Computed values

Calculations on Nb_Si in zinc-blende Si0.5Ge0.5 (an ordered alloy, charge -1, spin 1, about Td symmetry, nucleus: Si with 4 Ge at 2.40 Å, 6.79 Å from the atom with the most spin, mean of 12 alike, the lower in isotropic coupling's size of 2 such) with HSE06 hybrid DFT (remark: the isotropic part lacks core polarization) yield a ²⁹Si A-tensor principal component of least magnitude of -0.55 MHz, a ²⁹Si hyperfine parameter A_2 (principal values ordered by magnitude) of -0.55 MHz and a ²⁹Si principal hyperfine coupling constant of largest magnitude of -0.67 MHz. With HSE06 hybrid DFT, we obtain for In_Si–Ni_i in c-Si (charge 0, spin 1/2, about Cs symmetry, nucleus: Si with 4 Si at 2.34 to 2.36 Å, 4.51 Å from the atom with the most spin, mean of 2 alike) (remark: rough, as it's sensitive to the k-mesh; the isotropic part lacks core polarization) a ²⁹Si A-tensor principal component of least magnitude of -4.37 MHz, a ²⁹Si hyperfine parameter A_2 (principal values ordered by magnitude) of -5.16 MHz and a ²⁹Si principal hyperfine coupling constant of largest magnitude of -10.2 MHz. With HSE06 hybrid DFT, we obtain for N on O's site next to interstitial Li in alpha-quartz SiO2 (P3221) (charge -1, spin 1/2, about C1 symmetry, nucleus: Si with 4 O at 1.60 to 1.62 Å, 3.14 Å from the atom with the most spin) (remark: this charge is never the stable one; the isotropic part lacks core polarization) a ²⁹Si A-tensor principal component of least magnitude of -27.8 MHz, a ²⁹Si hyperfine parameter A_2 (principal values ordered by magnitude) of -27.9 MHz and a ²⁹Si principal hyperfine coupling constant of largest magnitude of -31.8 MHz. Calculations on S_C–V_Si in 4H-SiC (4H polytype, charge 0, spin 1, on the hexagonal site of C and the hexagonal site of Si, about Cs symmetry, nucleus: Si with 4 C at 1.82 to 1.92 Å, 3.69 Å from the atom with the most spin, mean of 2 alike) with HSE06 hybrid DFT (remark: the isotropic part lacks core polarization) yield a ²⁹Si A-tensor principal component of least magnitude of 9.40 MHz, a ²⁹Si hyperfine parameter A_2 (principal values ordered by magnitude) of 10.6 MHz and a ²⁹Si principal hyperfine coupling constant of largest magnitude of 11.1 MHz.